Computed values

formula	symmetry	system	method	work function Φ [eV]
(110) C₂NZr₈ surface	No. 12	Zr termination above Zr and Zr	r²SCAN	3.2
(10-10) Cu₂PdPt₃ surface	No. 164	Pt (out of PtCu) termination above Cu (out of PtCu) and PdPt	r²SCAN	5.2
(11-1) LaO₄Sr surface	No. 8	O termination above O and SrLa	r²SCAN	5.0
Li2PtSb	F-43m	(100) surface, ending in half a plane of LiSb over LiPt	r²SCAN	3.9
Ca2Pd2Sb	C2/c	(110) surface, ending in half a plane of Ca over Pd	r²SCAN	2.3
(211) N₄Ta₃Ti surface	No. 221	half a layer of Ta₂N₂ termination above TiTaN₂	r²SCAN	4.2
(112) Al₃Au₄MgSr₂ surface	No. 115	Al termination above Au	r²SCAN	3.5
Y4C5	Pbam	(010) surface, ending in Y over C and Y	r²SCAN	3.0
(100) In₄IrLa surface	No. 63	In4IrLa termination above In4IrLa	r²SCAN	4.0
(0001) AlHfNi surface	No. 189	Ni₂Al₃ termination above Hf₃Ni	r²SCAN	4.4
(10-3) Rh₂Sr₁₃ surface	No. 2	Sr termination above Sr₁₁Rh₂	r²SCAN	2.6
(101) As₂BaOTi₂ surface	No. 123	As termination above BaTi	r²SCAN	3.8
(110) SeZr₂ surface	No. 58	Se termination above Zr	r²SCAN	3.7
(100) B₂Rh₅Sc₃ surface	No. 127	Rh termination above B	r²SCAN	4.4
(100) Al₁₄Mg₁₃ surface	No. 229	Mg₅Al₄ termination above 4 Mg	r²SCAN	3.6
(10-11) Ba₄Mn₃O₁₂Sc surface	No. 166	Ba termination above O	r²SCAN	4.2